First-principles data

r²SCAN gives LaIrS$_3$ [Cmcm] an ion-clamped dielectric constant (r²SCAN) of 12.09.
r2SCAN+rVV10 predicts that Ba2AsBr [R-3m, #166] has an effective hole mass m$_h$* along the direction of largest mass of 8.54 m_e, a VB1–VB2 splitting at the VBM of 0.12 eV, a closest approach in energy of the next band to the lowest conduction band in the vicinity of the CBM of 2.02 eV and a closest approach in energy of the top valence band to the next lower band around the VBM of 0.00 eV.
r²SCAN gives Zr$_3$CdAl [Cmcm] an atomic volume of 20.9 Å³/atom.
optB86b-vdW predicts that NaSnN [P63mc] has a calculated energy gap of 0.99 eV.
r²SCAN predicts that LuMg$_2$B$_6$ [P6/mmm] has a total solar absorptance of a smooth, flat surface of 52 %, a localized surface plasmon resonance quality factor −ε$_1$/ε$_2$ at 633 nm of 0.00 and a power reflection coefficient at 633 nm of 46 %.
PBEsol, from the optical spectrum gives SrZn$_2$Sn$_2$ [I4/mmm] (wavelength: 800, thickness: 10) a ħω_p (Drude) of 5.30 eV.
r2SCAN+rVV10 gives PaNSe [P4/nmm] a total magnetic moment per atom of 0.00 μ_B/atom.
r²SCAN predicts that inverse perovskite Sc$_3$AlC (remark: only rough, in a semimetal) has a plasma frequency anisotropy ω$_p$,mid/ω$_p$,max along the principal axes of 1.
r2SCAN+rVV10 with independent particles and HSE06's gap, at 589 nm gives SnNbCl$_7$ [Cm] a birefringence at 589 nm (if below the direct band gap) of 0.133 and a real part of the refractive index at 589 nm (provided the direct gap exceeds the photon energy) of 2.31.
r²SCAN predicts that Al$_6$SiP [Fm$\bar{3}$m] has a total magnetic moment per atom of 0.00 μ_B/atom.
r²SCAN gives lithium tetrahydroborate [F$\bar{4}$3m] an atomic volume of 8.3 Å³/atom.
HSE06 predicts that Li$_4$TeO$_5$ [I4/m] has a ΔH$_f$ of -1.77 eV/atom.